First-principles data

| Formula | System | Theory | Remark | Quadrupole coupling C_Q of ⁶⁷Zn [MHz] | Field-gradient asymmetry η |
|---|---|---|---|---|---|
| a-InGaZnO (In:Ga:Zn = 1:1:4) | Zn atom (bonded to 4 O; 3.38 Å from the defect) at an O vacancy (charge 0; the missing O was bonded to 1 Ga and 2 Zn; nearest metals Ga at 1.5 Å, Zn at 1.7 Å, Zn at 1.7 Å, Zn at 3.4 Å and Zn at 3.4 Å) | r2SCAN | such values missed their lab check; a learned potential made the glass; the sign means little, as η is near 1 | 15.7 | 0.92 |